DFT results

| Compound | Space group | System | Method | Remark | Result |
|---|---|---|---|---|---|
| SnSiO4 | #82 | 5 GPa | r²SCAN | - | volume per atom 13.8 Å³/atom |
| ScIn3S6 | #146 | - | M08-SO | - | theoretical minimum direct band gap 4.466 eV |
| Pd7Zn | Fm-3m | - | PET-OMAD-S (machine-learned potential) | - | heat of formation -0.17 eV atom⁻¹ |
| CsAlTe2 | #15 | - | r²SCAN+rVV10 | - | theoretical electronic band gap 2.38 eV |
| Sn7C | #25 | uniaxial ε_[001] = +1.5%, ε⊥ = 0 | r²SCAN | - | average nearest-neighbor distance 2.540 angstrom; shortest C nearest-neighbour distance 2.240 angstrom; d_max from C to its first coordination shell 2.437 angstrom |
| KIrTe2 | P-3m1 | - | r²SCAN | - | electron effective mass 0.30 m₀ |
| Zr2ZnAl3 | R-3m | - | GGA-PBEsol | - | volume per atom 17.0 Å³/atom |
| Be4S3O | #215 | keeping the Be4Se3O lattice | r²SCAN | without LO-TO splitting | highest Γ-point phonon frequency 639 1/cm |
| Zr4Ga2CN | P-3m1 | - | optB88-vdW | doubtful: the average over energy may be far from the value at the Fermi level itself, and can even change the other way | DOS near EF (about ±0.2 eV) 0.349 states/eV per atom |
| RbPbIrH6 | #156 | keeping the KPbIrH6 lattice | r²SCAN | - | average nearest-neighbor distance 1.874 angstrom; average distance from the Rb site to its 9 nearest neighbors 2.767 angstrom |
| tetragonal PbTiO3 | - | -2% [100] uniaxial strain | HSE | - | theoretical minimum direct band gap 3.808 eV |
| PtNiCu2Al4 | #47 | - | HISS | - | DOS near EF (about ±0.2 eV) 0.178 states/eV per atom |
| ZnCdGa4O8 | C2/m | +1.2% shear strain between [001] and [010] | r²SCAN | - | theoretical minimum direct band gap 1.600 eV |
| MnCo2Pd | #99 | - | GGA-PBEsol | - | crystal density 9.455 g/cm^3; average nearest-neighbor distance 2.471 angstrom; unit-cell parameter a 2.699 angstrom; cell length c 6.734 angstrom; average distance from the Mn site to its 12 nearest neighbors 2.630 angstrom |
| HfNiZn2 | #216 | keeping the HfPdZn2 lattice | DFT-LDA | - | DOS near EF (about ±0.2 eV) 0.471 states/eV per atom; Fermi velocity averaged over the Fermi surface 3.986 10⁵ m/s; highest spin magnetic moment among all atomic sites 0.000 μB |
| Cs3RbAu2P2 | #6 | - | r²SCAN | doubtful | static relative permittivity 14.2 |